compound  space group  theory  remark  result
Mn₂Ga₅ (1 1 0) surface  P4/mbm  r²SCAN  -  surface energy γ 1.08 J m⁻²
rhombohedral B(112̄0) with a bcc Cs(110) overlayer, lattice match 3  -  r2SCAN+rVV10  this method failed a lab check: work of separation  interfacial work of separation 1.07 J m⁻²
monoclinic Te₂O₅(100) with a tetragonal ZnF₂(100) overlayer, lattice match 2  -  r2SCAN+rVV10  -  interfacial work of separation 1.11 J m⁻²; minimum interfacial distance 1.87 Å; potential step due to the interface dipole -0.387 eV
Fe(110) coating on Ca-terminated orthorhombic perovskite-type CaSnO₃(010)  -  r2SCAN+rVV10 with HSE06 band edges  -  Schottky barrier Φn 0.359 eV
Fm-3m ZrN(100) on Im-3m Nb(100)  -  r2SCAN+rVV10  -  interfacial work of separation 4.63 J m⁻²; minimum interfacial distance 2.15 Å; junction contact potential -1.38 eV
ZnSc₄N₃  P6₃/mmc  r²SCAN  -  max. atomic moment 0.04 Bohr magnetons; volume magnetization μ0M 0.03 T; absolute DOS spin polarization at EF 42 %
cubic TiPtSn(110) on cubic Si(110)  -  r2SCAN+rVV10 with HSE06 band edges  -  VBO (film − the substrate) -0.00247 eV; CBO (film − the substrate) 0.0875 eV
ZrWNi₆  P6̄m2  r²SCAN  -  bulk modulus B 228 GPa
trigonal Sc₂C(0001) with a body-centered cubic W(110) overlayer, lattice match 3  -  r2SCAN+rVV10  -  minimum interfacial distance 2.83 Å; junction contact potential 0.832 eV
tetragonal ZrAl₃(001)/cubic BeSe(110) contact  -  r2SCAN+rVV10 with HSE06 band edges  this method failed a lab check: a barrier's change between two metals on one substrate  Schottky barrier Φn 1.32 eV; Schottky barrier Φp 2.02 eV
ZrNb₂AlC₂  R3̄m  r²SCAN  -  modulus of rigidity (G) 135 GPa; modulus of elasticity in tension 328 GPa
P-3m1 MgBr2(0001) on P63/mmc WS2(0001), fit 2  -  r2SCAN+rVV10  -  interfacial work of separation 0.230 J m⁻²; minimum interfacial distance 3.57 Å; potential step due to the interface dipole -0.0126 eV